Compound; Case; Method; Remark; Result
*CHOH → *HCO + *H on NiAl(100) (Al-terminated); -; harmonic transition-state theory on optB88-vdW//rev-vdW-DF2; the same calculation in rev-vdW-DF2 missed its lab check on barriers; "200 °C forward rate constant, log10(k/s⁻¹) 9.8; 300 °C forward rate constant, log10(k/s⁻¹) 10.4; 400 °C forward rate constant, log10(k/s⁻¹) 10.8; log10(k_rev/s⁻¹) at 300 °C, per site at unit coverages -4.7"
initially clean Al(111) with 1.2 Br atoms added per nm²; recoil ejection of Br from the surface, kick along the outward normal to the Br atom, which has 1 Br-Al bond to the surface and is outermost, 0.83 nm² cell at 0 K, one trajectory after a recoil of 3.66 eV, the departing fragment being the kicked atoms with any ligands that hung on them, less any that have broken away; r2SCAN molecular dynamics; -; "upward displacement of the departing fragment at t = 17.5 fs 0.50 Å; upward displacement of the departing fragment at t = 38.52 fs 1.04 Å; upward displacement of the departing fragment at t = 61.86 fs 1.53 Å; upward displacement of the departing fragment at t = 94.65 fs 2.03 Å; upward displacement of the departing fragment at t = 147.63 fs 2.50 Å; upward displacement of the departing fragment at t = 178.79 fs 3.00 Å"
bilayer of a-Al2O3 on top of a-InGaZn4O7; "Zn atom (bonded to 3 O at 1.86 to 1.93 Å; 2.6 Å from the defect's centre; 1.1 Å into the amorphous InGaZn4O7 from the interface) at an O vacancy (charge +2; 2.2 Å into the amorphous InGaZn4O7 from the interface) in a stack"; PBEsol ΔSCF on HSE06 geometries; "atoms' shifts narrowly missed their lab check; one small model of the interface"; "EB(Zn 2p, with defect) − EB(Zn 2p, same atom without defect) 1.19 eV; ΔEB^initial(Zn 2p) vs. the same atom without the defect 1.34 eV; contribution of final-state screening to the zinc 2p XPS shift compared with the same atom without the defect -0.15 eV"
gaseous InMe(NEtMe); name: (ethylmethylamido)(methyl)indium; binary-encounter-Bethe (BEB) theory on G0W0 levels//ωB97X-D3(BJ); this method missed its lab check; peak total electron-impact ionisation cross-section 20.1 Å²